According to r2SCAN, the (100) surface of Ta10W [C2/m] (11.7 Å film) has a work function of 3.6 eV.
At the HSE06 level, a (100) slab of Pt7 V1 [I4/mmm] (9.7 Å slab) (remark: doubtful) shows a work function of 5.4 eV.
At the BEEF-vdW level, a (11$\bar{2}$0) slab of In1 Sc2 Se1 [P6$_3$/mmc] (7.3 Å slab) shows a work function of 3.4 eV.
At the rev-vdW-DF2 level, a (110) slab of Ir1 Rh1 Ti4 [P4/mmm] (8.6 Å slab) shows a work function of 4.3 eV.
According to BEEF-vdW, a (11$\bar{2}$0) slab of Bi1 P1 Sc2 [R$\bar{3}$m] (7.6 Å slab) has a work function of 4.3 eV.
At the HSE06 level, the (110) surface of Ti3AuAl2 [P4/mmm] (6.0 Å film) shows a work function of 4.2 eV.
According to HISS, the (11-20) surface of Cr2TaNbC4 [R-3m] (7.7 Å film) has a work function of 4.4 eV.
According to PBEsol, a (11$\bar{2}$0) slab of C1 Cr1 Mo1 N1 [P3m1] (5.6 Å slab) has a work function of 4.3 eV.
At the HSE12s level, a (0001) slab of Ir3 Ta1 [R$\bar{3}$m] (4.5 Å slab) shows a work function of 4.9 eV.
At the r2SCAN level, a (110) slab of Nb5 Ru3 [P4/mmm] (11.2 Å slab) shows a work function of 4.3 eV.
According to optB88-vdW, a (010) slab of C2 Fe2 La1 [Fddd] (4.3 Å slab) has a work function of 2.8 eV.
At the PBEsol level, a (001) slab of As2 Ba1 Ir1 [Cmcm] (11.3 Å slab) shows a work function of 3.4 eV.